Computed values

RPBE predicts that CrFe2 (P-3m1) has a N(E) within ~0.2 eV of EF of 0.984 states/eV per atom, a mean Fermi speed of 3.409 10⁵ m/s, a spin polarization around the Fermi energy of 17.72 % and a highest spin moment of any atom of 2.012 μB.
GGA-PBE gives the (100) surface of TiCoSi (Pnma) (9.2 Å film) a N(E) within ~0.2 eV of EF of 0.847 states/eV per atom.
GGA-PBE predicts that an anti-CdI2-type dititanium oxide(10-10) slab (film 10.3 angstroms in thickness) has a N(E) within ~0.2 eV of EF of 1.244 states/eV per atom.
GGA-PBE gives a TiNbRu2(110) slab (Fm-3m) (film 8.9 angstroms in thickness) (remark: doubtful) a N(E) within ~0.2 eV of EF of 0.744 states/eV per atom.
WC predicts that a gold(111) slab (film 4.7 angstroms in thickness) has a N(E) within ~0.2 eV of EF of 0.314 states/eV per atom.
GGA-PBE predicts that tin antimonide (I-4m2) has a N(E) within ~0.2 eV of EF of 0.536 states/eV per atom.
GGA-PBEsol gives PtPdSi2 (Pmn21) a N(E) within ~0.2 eV of EF of 0.228 states/eV per atom.
GGA-PBE predicts that a NbW(010) slab (Cmmm) (film 9.1 angstroms in thickness) has a N(E) within ~0.2 eV of EF of 0.888 states/eV per atom.
revPBE+D3(BJ) predicts that a CaC2-type lutetium dicarbide(100) slab (film 3.5 angstroms in thickness) has a N(E) within ~0.2 eV of EF of 0.250 states/eV per atom.
GGA-PBEsol gives the (11-20) surface of Cr3TaCN3 (P3m1) (6.9 Å film) (remark: doubtful) a N(E) within ~0.2 eV of EF of 0.707 states/eV per atom.
GGA-PBEsol predicts that Ta2NbC3 (Immm) has a N(E) within ~0.2 eV of EF of 0.313 states/eV per atom, an arithmetic mean of the Voigt and Reuss shear moduli of 224.0 GPa and an E_Hill of 550.1 GPa.
r2SCAN meta-GGA predicts that a delta-Pd2Al3(0001) slab (P-3m1) (film 5.2 angstroms in thickness) has a N(E) within ~0.2 eV of EF of 0.336 states/eV per atom.
GGA-PBEsol gives a GeBiTe2(11-20) slab (R-3m) (film 8.3 angstroms in thickness) (remark: doubtful) a N(E) within ~0.2 eV of EF of 0.470 states/eV per atom.
DFT-LDA predicts that the (111) surface of Ni (Fm-3m) (8.0 Å film) has a N(E) within ~0.2 eV of EF of 1.780 states/eV per atom, a spin polarization around the Fermi energy of -81.55 % and a highest spin moment of any atom of 0.674 μB.
PBEsol+U predicts that a titanium monoxide(11-20) slab (P-6m2) (film 4.2 angstroms in thickness) has a N(E) within ~0.2 eV of EF of 1.084 states/eV per atom.
PBEsol+D3(BJ) gives Na (P63/mmc) a N(E) within ~0.2 eV of EF of 0.442 states/eV per atom and a mean Fermi speed of 10.77 10⁵ m/s.
GGA-PBE predicts that the (10-10) surface of In2BiTe3 (P-3m1) (7.7 Å film) (remark: doubtful) has a N(E) within ~0.2 eV of EF of 0.450 states/eV per atom.
optB88-vdW gives alpha-tin (Fd-3m) a N(E) within ~0.2 eV of EF of 0.093 states/eV per atom.
DFT-LDA gives an alpha-scandium(10-10) slab (film 8.6 angstroms in thickness) a N(E) within ~0.2 eV of EF of 2.082 states/eV per atom.
GGA-PBE predicts that a TaNbC2(11-20) slab (P-6m2) (film 5.5 angstroms in thickness) (remark: doubtful) has a N(E) within ~0.2 eV of EF of 0.257 states/eV per atom.
GGA-PBE gives a W2Mo(001) slab (Fmmm) (film 6.7 angstroms in thickness) a N(E) within ~0.2 eV of EF of 0.912 states/eV per atom.
r2SCAN meta-GGA gives a cupric oxide(101) slab (P42/mmc) (film 12.8 angstroms in thickness) a N(E) within ~0.2 eV of EF of 0.577 states/eV per atom.
GGA-PBE gives cuprostibite (dicopper antimonide) a N(E) within ~0.2 eV of EF of 0.308 states/eV per atom.
GGA-PBE predicts that a Ge2Sn(10-11) slab (P-3m1) (10.5 Å slab, dangling bonds saturated with H) has a N(E) within ~0.2 eV of EF of 0.040 states/eV per atom.